Computed values

HISS run on peroxo defect of charge +2 arising from hole self-trapping in noncrystalline Ga-Zn oxide (Ga:Zn molar ratio 1:5), on atoms within a few Å of an O site at the top of the valence band, originally bonded to Zn at 1.89 Å, Zn at 1.90 Å, Zn at 1.92 Å (remark: a learned potential made the glass; not checked against measurements, and a related check on crystals missed; one site in one model) finished: (2+/0) CTL below the CBM = 2.35 eV, (2+/0) CTL above the VBM = 1.15 eV
r2SCAN run on F on O's site in amorphous In-Ga-Zn oxide (In:Ga:Zn = 1:4:1), at an O site originally bonded to Ga at 1.81 Å, Ga at 1.93 Å, Ga at 1.94 Å (remark: a learned potential made the glass; not checked against measurements; one site in one model; the ion has left its site, so it's more like an interstitial near a neutral vacancy) finished: (+/-) CTL below the CBM = -0.73 eV
r2SCAN run on F-for-O substitution in amorphous In-Zn oxide with 1 In to every 1 Zn, at an O site originally bonded to Zn at 1.93 Å, Zn at 1.95 Å, In at 2.05 Å, Zn at 2.18 Å (remark: a learned potential made the glass; not checked against measurements; one site in one model; in a larger cell the conduction band may take its electrons; includes a lasting rearrangement of the glass) finished: (+/-) CTL below the CBM = -2.52 eV
DD-PBE0 run on interstitial O in amorphous In-Zn oxide (In:Zn = 1:5), at a site where it rests at charge 0 as a peroxide ion, with O bonded to In at 2.19 Å, Zn at 2.32 Å, and O bonded to Zn at 1.99 Å, Zn at 2.02 Å, In at 2.34 Å (remark: a learned potential made the glass; not checked against measurements, and a related check on crystals missed; a single hole may be bound too weakly; one site in one model) finished: (-/2-) CTL below the CBM = 1.40 eV, (-/2-) CTL above the VBM = 1.35 eV
HISS run on hydrogen interstitial in melt-quenched amorphous InGaZnO4 (270 K/ps), 168-atom sample no. 5 (remark: a learned potential made the glass; not checked against measurements) finished: depth of the (+1/-1) level below the conduction band edge with each charge state at its most stable site and only the hydride counted at -1 = -0.28 eV, (+1/-1) charge transition level below the conduction band minimum, between the most stable site of each charge state = 0.36 eV
r2SCAN run on fluorine incorporated in place of oxygen in an amorphous oxide of In, Ga and Zn in the atomic ratio 1:3:6, at an O site originally bonded to Ga at 1.87 Å, Ga at 1.92 Å, Zn at 2.02 Å, In at 2.42 Å (remark: a learned potential made the glass; not checked against measurements; one site in one model; may include the glass's own relaxation; the ion has left its site, so it's more like an interstitial near a neutral vacancy) finished: (+/-) CTL below the CBM = -0.69 eV
r2SCAN run on F on O's site in amorphous In-Ga-Zn oxide (In:Ga:Zn = 2:1:1), at an O site originally bonded to Zn at 1.97 Å, In at 2.16 Å, In at 2.18 Å, In at 2.26 Å (remark: a learned potential made the glass; not checked against measurements; one site in one model) finished: (+/-) CTL below the CBM = -0.92 eV
HISS run on an O vacancy holding one H in amorphous Ga-Zn oxide (Ga:Zn = 1:1), mean over sites (remark: a learned potential made the glass; not checked against measurements; some of its traps are shallow in r2SCAN, and may ionise in a larger cell) finished: (+/-) CTL below the CBM = 0.16 eV, depth of the ε(+1/-1) transition level below the CBM, after any downhill hop at each charge = 0.13 eV
DD-PBE0 run on an interstitial O2 molecule in amorphous In-Ga-Zn oxide (In:Ga:Zn = 4:2:3), at a site beside a void where it rests at charge 0 as a triplet O2 molecule, with O bonded to no metal, and O bonded to In at 2.58 Å (remark: a learned potential made the glass; not checked against measurements, and a related check on crystals missed; one site in one model) finished: (0/2-) CTL below the CBM = 1.14 eV, (0/-) CTL below the CBM = 1.25 eV, (-/2-) CTL below the CBM = 1.04 eV
HSE06 run on nitrogen incorporated in place of oxygen in an amorphous oxide of In, Ga and Zn in the atomic ratio 2:3:1, at an O site originally bonded to Ga at 1.86 Å, Zn at 2.05 Å, In at 2.10 Å, In at 2.30 Å (remark: a learned potential made the glass; not checked against measurements, and a related check on crystals missed; the RPA puts such levels lower in energy; one site in one model) finished: (+/-) CTL below the CBM = 0.79 eV
dielectric-dependent range-separated hybrid r2SCAN run on O on B's site beside a vacancy of N in free-standing monolayer h-BN (remark: the conduction band edge is a weakly bound state; an unsure charge correction; such values missed their lab check) finished: (-/2-) CTL below the CBM = -0.23 eV
DD-PBE0 run on interstitial O in amorphous In-Ga oxide (In:Ga = 1:2), at a site where it rests at charge 0 as a peroxide ion, with O bonded to Ga at 1.82 Å, and O bonded to Ga at 1.81 Å, Ga at 2.22 Å (remark: a learned potential made the glass; not checked against measurements, and a related check on crystals missed; a single hole may be bound too weakly; one site in one model; includes a lasting rearrangement of the glass; a lower form of another sort isn't counted) finished: (0/-) CTL below the CBM = 1.20 eV, (-/2-) CTL below the CBM = 2.67 eV, (0/-) CTL above the VBM = 2.70 eV, (-/2-) CTL above the VBM = 1.24 eV